Simulation summary

formula  space group  method  remark  formation energy from the elements [eV atom⁻¹]
RbLi2F3  I4/mmm  r2SCAN+D3(BJ)  -  -3.10
ordered Ga0.75Al0.25As0.25Sb0.75  P3m1  HSE  -  -0.27
Co6Zn3SiGe2  Cmmm  MACE-MPA-0 (machine-learned potential)  -  -0.20
Y4SbP2Se  P2/m  BEEF-vdW  -  -1.59
SrPtZn  P-6m2  mBEEF  -  -0.74
K2TeCl4  I4/mmm  WC  -  -1.37
RhPdO2  R-3m  GGA-PBEsol  -  -0.60
ordered Cd3BeSe2.5Te1.5  P3m1  HSE  -  -0.62
GeHfO4  Cmmm  LDA  doubtful: it includes the strain energy of another functional's geometry  -2.86
ordered W2CSi0.5Ge0.5  P-6m2  TM  -  0.04
InGa3Te2Se2  R3m  rVV10  -  -0.38
BiPS2I2  Pm  r²SCAN  doubtful: it includes the strain energy of another functional's geometry  -0.31